Calculated properties

r2SCAN run on La2Ni4Sb2CN (C2/m, monoclinic) finished: crystallographic density Dx = 7.822 g/cm3, mean nearest-neighbour (NN) spacing = 2.134 angstrom, lattice parameter along the a axis = 12.03 angstrom, b = 3.961 angstrom, c lattice constant = 6.973 angstrom, β angle of the conventional unit cell = 90.80 deg
PBEsol run on K2NH5 (Cm) finished: crystallographic density Dx = 1.329 g/cm3, mean nearest-neighbour (NN) spacing = 1.643 angstrom, lattice parameter along the a axis = 9.031 angstrom, b = 3.935 angstrom, c lattice constant = 6.904 angstrom, β angle of the conventional unit cell = 97.90 deg
r2SCAN run on LaY5As6 (C2/m, monoclinic) finished: crystallographic density Dx = 5.595 g/cm3, mean nearest-neighbour (NN) spacing = 2.910 angstrom, lattice parameter along the a axis = 7.215 angstrom, b = 12.50 angstrom, c lattice constant = 7.215 angstrom, β angle of the conventional unit cell = 109.5 deg
HSE06 run on SrMgO2 (P3121) finished: crystallographic density Dx = 3.912 g/cm3, mean nearest-neighbour (NN) spacing = 2.070 angstrom, lattice parameter along the a axis = 5.688 angstrom, c lattice constant = 6.542 angstrom, mean interatomic distance between strontium and its 4 nearest neighbouring atoms = 2.498 angstrom
r2SCAN run on MnNiSn4 (I422, tetragonal) finished: crystallographic density Dx = 8.186 g/cm3, mean nearest-neighbour (NN) spacing = 2.796 angstrom, mean interatomic distance between nickel and its 10 nearest neighbouring atoms = 2.802 angstrom, mean interatomic distance between manganese and its 10 nearest neighbouring atoms = 2.802 angstrom
PBEsol run on Ba4Cu4Co2O4Se3S (Amm2, orthorhombic) finished: crystallographic density Dx = 6.720 g/cm3, mean nearest-neighbour (NN) spacing = 2.310 angstrom, lattice parameter along the a axis = 5.534 angstrom, b = 5.535 angstrom, c lattice constant = 20.24 angstrom, mean interatomic distance between sulfur and its 4 nearest neighbouring atoms = 2.337 angstrom
r2SCAN run on Zr3TiNb2Sn2Pb (Amm2) finished: crystallographic density Dx = 8.203 g/cm3, mean nearest-neighbour (NN) spacing = 2.848 angstrom, lattice parameter along the a axis = 3.897 angstrom, b = 13.14 angstrom, c lattice constant = 7.526 angstrom, mean interatomic distance between titanium and its 4 nearest neighbouring atoms = 2.754 angstrom
r2SCAN run on Nb3WNi4Ge4 (Pm, monoclinic) finished: crystallographic density Dx = 9.808 g/cm3, mean nearest-neighbour (NN) spacing = 2.442 angstrom, lattice parameter along the a axis = 6.287 angstrom, b = 3.697 angstrom, c lattice constant = 7.196 angstrom, β angle of the conventional unit cell = 91.00 deg
r2SCAN run on Ti9Al3CN2 (P-3m1, trigonal) finished: crystallographic density Dx = 4.322 g/cm3, mean nearest-neighbour (NN) spacing = 2.234 angstrom, lattice parameter along the a axis = 5.846 angstrom, c lattice constant = 7.163 angstrom, mean interatomic distance between nitrogen and its 6 nearest neighbouring atoms = 2.061 angstrom, mean interatomic distance between carbon and its 6 nearest neighbouring atoms = 2.080 angstrom
r2SCAN run on Ag4ZnCdAl2Te8 (C2, monoclinic) finished: crystallographic density Dx = 5.622 g/cm3, mean nearest-neighbour (NN) spacing = 2.679 angstrom, lattice parameter along the a axis = 8.978 angstrom, b = 12.35 angstrom, c lattice constant = 8.972 angstrom, β angle of the conventional unit cell = 90.05 deg
r2SCAN run on Hf3Zr3FeSn2 (P-62m, hexagonal) finished: crystallographic density Dx = 9.695 g/cm3, mean nearest-neighbour (NN) spacing = 2.816 angstrom, lattice parameter along the a axis = 8.024 angstrom, c lattice constant = 3.386 angstrom, mean interatomic distance between zirconium and its 2 nearest neighbouring atoms = 2.577 angstrom, mean interatomic distance between hafnium and its 2 nearest neighbouring atoms = 3.006 angstrom
HSE06+D3 run on In3Al3SeSTe4 (Cm, monoclinic) finished: crystallographic density Dx = 4.513 g/cm3, mean nearest-neighbour (NN) spacing = 2.601 angstrom, lattice parameter along the a axis = 19.02 angstrom, b = 4.015 angstrom, c lattice constant = 10.54 angstrom, β angle of the conventional unit cell = 106.8 deg
PBEsol run on Mg4Zn4TeSSe6 (Cm) finished: crystallographic density Dx = 4.211 g/cm3, mean nearest-neighbour (NN) spacing = 2.469 angstrom, lattice parameter along the a axis = 27.01 angstrom, b = 4.102 angstrom, c lattice constant = 7.087 angstrom, β angle of the conventional unit cell = 94.81 deg
r2SCAN+D3(BJ) run on Hg3In2GaTe3I3 (P31m, trigonal) finished: crystallographic density Dx = 6.458 g/cm3, mean nearest-neighbour (NN) spacing = 2.717 angstrom, lattice parameter along the a axis = 7.385 angstrom, c lattice constant = 9.062 angstrom, mean interatomic distance between gallium and its 4 nearest neighbouring atoms = 2.626 angstrom, mean interatomic distance between indium and its 4 nearest neighbouring atoms = 2.796 angstrom
r2SCAN run on Mg2HgSe2Te (Cmc21, orthorhombic) finished: crystallographic density Dx = 5.042 g/cm3, mean nearest-neighbour (NN) spacing = 2.634 angstrom, lattice parameter along the a axis = 13.14 angstrom, b = 7.523 angstrom, c lattice constant = 7.128 angstrom, mean interatomic distance between mercury and its 5 nearest neighbouring atoms = 3.061 angstrom
r2SCAN run on Au3SnBiSb (Cmcm) finished: crystallographic density Dx = 11.98 g/cm3, mean nearest-neighbour (NN) spacing = 2.839 angstrom, lattice parameter along the a axis = 5.754 angstrom, b = 17.41 angstrom, c lattice constant = 5.758 angstrom, mean interatomic distance between antimony and its 6 nearest neighbouring atoms = 2.869 angstrom
HSE06+D3 run on Ba5Pb3O8 (I4mm, tetragonal) finished: crystallographic density Dx = 7.585 g/cm3, mean nearest-neighbour (NN) spacing = 2.385 angstrom, lattice parameter along the a axis = 8.941 angstrom, c lattice constant = 7.866 angstrom, mean interatomic distance between lead and its 4 nearest neighbouring atoms = 2.357 angstrom, mean interatomic distance between barium and its 4 nearest neighbouring atoms = 2.570 angstrom
PBEsol run on Eu2Ca4Sn3Pb5 (C2) finished: crystallographic density Dx = 7.071 g/cm3, mean nearest-neighbour (NN) spacing = 3.087 angstrom, lattice parameter along the a axis = 6.436 angstrom, b = 21.03 angstrom, c lattice constant = 6.451 angstrom, β angle of the conventional unit cell = 92.67 deg
r2SCAN run on NbMoAs3 (Cm, monoclinic) finished: crystallographic density Dx = 7.532 g/cm3, mean nearest-neighbour (NN) spacing = 2.537 angstrom, lattice parameter along the a axis = 13.50 angstrom, b = 3.349 angstrom, c lattice constant = 9.806 angstrom, β angle of the conventional unit cell = 124.6 deg
r2SCAN run on Rh3PtAl4 (Pmmm, orthorhombic) finished: crystallographic density Dx = 9.388 g/cm3, mean nearest-neighbour (NN) spacing = 2.585 angstrom, mean interatomic distance between rhodium and its 14 nearest neighbouring atoms = 2.775 angstrom
r2SCAN run on Nb6Al7 (R-3m, rhombohedral) finished: crystallographic density Dx = 5.877 g/cm3, mean nearest-neighbour (NN) spacing = 2.627 angstrom, lattice parameter along the a axis = 5.161 angstrom, c lattice constant = 27.43 angstrom, mean interatomic distance between niobium and its 8 nearest neighbouring atoms = 2.893 angstrom
r2SCAN run on Sn3GeSi9C (Cm) finished: crystallographic density Dx = 3.892 g/cm3, mean nearest-neighbour (NN) spacing = 2.288 angstrom, lattice parameter along the a axis = 16.93 angstrom, b = 3.892 angstrom, c lattice constant = 9.655 angstrom, β angle of the conventional unit cell = 111.5 deg
r2SCAN run on Lu3NiGa2InGe2 (Amm2, orthorhombic) finished: crystallographic density Dx = 9.520 g/cm3, mean nearest-neighbour (NN) spacing = 2.681 angstrom, lattice parameter along the a axis = 4.096 angstrom, b = 12.16 angstrom, c lattice constant = 6.885 angstrom, mean interatomic distance between germanium and its 12 nearest neighbouring atoms = 2.965 angstrom
PBEsol run on NaSr2O6I (Fm-3m, cubic) finished: crystallographic density Dx = 5.145 g/cm3, lattice parameter along the a axis = 8.162 angstrom, mean interatomic distance between strontium and its 12 nearest neighbouring atoms = 2.889 angstrom